Within r²SCAN+U, Cu2OF2 in Fddd is found to have a largest spin moment within a sphere of 0.72 μB and a best other order less best altermagnet of -5.1 meV per magnetic atom.
Within r²SCAN, MnGa2S4 (manganese thiogallate) in P-42m is found to have a largest spin moment within a sphere of 4.17 μB.
VCuSn4 in P4/mcc was studied in r²SCAN, where its largest spin moment within a sphere equals 1.72 μB.
Ru2CoB2 in P4/mbm was studied in r²SCAN, where its largest spin moment within a sphere equals 1.17 μB and its best other order less best altermagnet equals -4.4 meV per magnetic atom.
Ir3VLa2P4 in P-4m2 was studied in r²SCAN, where its largest spin moment within a sphere equals 1.86 μB.
Within r²SCAN+U, MnCuLa2O6 in C2/m is found to have a largest spin moment within a sphere of 2.67 μB.
perovskite CdVO3 in Pnma was studied in r²SCAN+U, where its largest spin moment within a sphere equals 0.79 μB, its mean spin splitting in the top 1 eV of filled states equals 0.015 eV, its mean spin splitting in the bottom 1 eV of empty states equals 0.008 eV and its best other order less best altermagnet equals 6.7 meV per magnetic atom.
Within r²SCAN+U, AlGaMnO4 in Cmcm is found to have a largest spin moment within a sphere of 4.27 μB, a mean spin splitting in the top 1 eV of filled states of 0.004 eV, a mean spin splitting in the bottom 1 eV of empty states of 0.002 eV and a best other order less best altermagnet of 0.3 meV per magnetic atom.